According to r²SCAN, Ru₂CrGa (space group No. 123) (remark: metallic, and in good metals electrons carry most of the heat) has a K/μ of 1.79, a longitudinal acoustic velocity of 6.39 km s⁻¹, a transverse speed of sound of 3.62 km s⁻¹, a Debye velocity of 4.02 km s⁻¹, a θD of 506 K and a minimum phonon thermal conductivity of 1.4 W m-1 K-1.
According to r²SCAN, YCo₂Al₉ (space group No. 191) (remark: metallic, and in good metals electrons carry most of the heat) has a K/μ of 1.79, a longitudinal acoustic velocity of 6.86 km s⁻¹, a transverse speed of sound of 3.88 km s⁻¹, a Debye velocity of 4.32 km s⁻¹, a θD of 503 K and a minimum phonon thermal conductivity of 1.2 W m-1 K-1.